Cu3AuS2 (space group R32); HSE12s; me* 0.65 mₑ
GeO10SnZr3 (space group R3m), at the lattice parameters of HfZr3SnO10; DFT-PBEsol; me* 0.76 mₑ
Mg5SeTe4 (space group I-4); PBEsol+D3; me* 0.17 mₑ
NiPt2Si3Ti3 (space group P3m1), +2% uniaxial deformation along [11-20]; LAK (remark: doubtful); me* 2.38 mₑ
Br2IIn (space group P63/mmc); DFT (r2SCAN) (remark: doubtful: it relaxed to a cell whose proportions differ from the given one's by over 8%); me* 0.64 mₑ
BaCa5O6 (space group C2/m); DFT (r2SCAN) (remark: doubtful); me* 0.56 mₑ
Cs2UO2Cl4 (space group C2/m), +2.25% biaxial strain in the (001) plane, other dimensions held; hybrid DFT (HSE06) (remark: doubtful); me* 8.20 mₑ
CsCu2P (space group I41/amd), under 0.5 GPa pressure; DFT-PBEsol; me* 0.40 mₑ